baddeleyite (zirconium oxide), Al-Hf pair (Al$_{Zr}$–Hf$_{Zr}$), charge 0, spin 1/2, about C1 symmetry, nucleus: Zr with 7 O at 2.03 to 2.33 Å, 2.33 Å from the atom with the most spin; PBEsol on HSE06 geometries (remark: a lower, rearranged state exists; the isotropic part is numerically unsure by about 3 MHz; the isotropic part lacks core polarization); isotropic ⁹¹Zr hyperfine coupling a: 7.38 MHz
ordered Hf$_{0.5}$Zr$_{0.5}$O$_{2}$ (Pc, No. 7), Co atom occupying a Hf lattice site, polar orthorhombic phase, Hf and Zr in alternate (001) planes, charge +1, spin 1, about C1 symmetry, nucleus: Zr with 7 O at 2.08 to 2.29 Å, 3.63 Å from the atom with the most spin; r2SCAN on HSE06 geometries (remark: hardly checked against measurements for such a metal; a lower, rearranged state exists; the ground state is unsure; the isotropic part is numerically unsure by about 3 MHz; the isotropic part lacks core polarization; in a test radical the isotropic part was over 25% off the all-electron value); isotropic ⁹¹Zr hyperfine coupling a: -2.81 MHz